When atomic H_ads on the (0001) face of elemental ruthenium (P6_3/mmc) (unreconstructed vicinal (01-19) surface, close-packed A-type step (square microfacet), alternating A and B steps, average terrace width 10.5 Å, one H per 8.1 Å of step length, H in an fcc hollow site at the step, bound to 1 step-edge and 2 terrace Ru atoms) is calculated with RPBE on rescaled PBEsol geometries (remark: not checked against measurements), the relative energy ΔE with respect to the most favorable terrace site is 0.06 eV.

When wurtzite AlN with 16.7% Zn and 16.7% Ti on the cation sublattice ((0001) film, +1% biaxial strain, one Al32Zn8Ti8N48 SQS, single-domain) is calculated with r2SCAN (remark: not checked against measurements), the second-order elastic constant C11 is 326 GPa, the second-order elastic constant C12 is 130 GPa, the second-order elastic constant C13 is 117 GPa, the second-order elastic constant C33 is 270 GPa and the second-order elastic constant C44 is 101 GPa.